First-principles data

Calculations on Mo2CrN [P63/mmc, hexagonal] with GGA-PBEsol yield a net magnetization of 0.26 μ_B/atom. With GGA-PBEsol, we obtain for AgCNO [Pnnm] a V/N of 15.0 Å³ per atom.